Formula & System & Method & Remark & Result \\
\hline
GaN & complex formed by a manganese dopant on a gallium site and a magnesium dopant on a gallium site, charge 0, spin 3/2, about Cs symmetry, nucleus: Mg with 4 N at 2.02 to 2.12 Å, part of the defect, 3.18 Å from the atom with the most spin & HSE06 & the isotropic part lacks core polarization & isotropic ²⁵Mg hyperfine coupling a -0.80 MHz; axial ²⁵Mg hyperfine coupling b (A∥ = a + 2b) -0.15 MHz \\
ZrO2:Ti (Pca2₁, Ti on 12.5% of cation sites) & in-plane lattice fixed to the polar phase's (111) plane at +2% biaxial strain, most stable orientation of this phase, one Zr28Ti4O64 special quasirandom structure & HSE06 on r²SCAN+rVV10 geometries & not checked against measurements; the polar phase is strongly distorted; the best-oriented polar phase is strongly distorted & energy relative to the polar Pca21 film 0.0 meV per formula unit \\
ClF3 on a-HfO2 with 6.7 F per nm² & molecular adsorption, coverage 0.84 nm⁻² & RPBE-D3//r²SCAN+rVV10 & not checked against measurements; partly dissociated, with a bond stretched by over 18%; one small patch, and a learned potential made the glass; the surface is metastable, as it has a lower form; at best metastable, as a reacted form is lower in r2SCAN+rVV10 & adsorption energy (negative if bound) -0.74 eV \\
amorphous Nb2O5 network & reaction Nb-O + H2S → Nb-SH + H-O of one molecule with one Nb-O bond, scissile bond of 1.83 Å chosen to give a low-energy product, attacked Nb center 5-fold coordinated by O, departing O 2-fold by Nb with a bond angle of 109° & rev-vdW-DF2 on r²SCAN+rVV10 geometries & the same calculation in r2SCAN+rVV10 missed its lab check on reaction energies; a learned potential made the glass; other bonds change too; the search is unsure in glasses with a metal; the attacked bond doesn't fully break & reaction energy (from the free gas and the empty glass, negative if favourable) -0.54 eV \\